Computed values

We ran r2SCAN ΔSCF on r2SCAN+rVV10 geometries on a surface Hf atom (bonded to 6 O, and to O of the adsorbate; 1.6 Å below the adsorbate-free surface's top heavy atom; one of 2 alike) beside the adsorbed product of the step O-H* + VO(OiPr)3 → O-VO(OiPr)2* + iPrOH on hydroxylated monoclinic HfO2(-111), with 2.3 terminal OH and 2.3 bridging OH per nm² (coverage 0.76 per nm²) (remark: its lab check passed, but had no case like this; its calibration, in a metal, may not carry over; the product may have lower forms; less sure for a transition metal in a compound) and found that its Hf 4f7/2 binding energy (referenced to the vacuum level of the adsorbate-free surface, calibrated to one measured line) is 21.46 eV.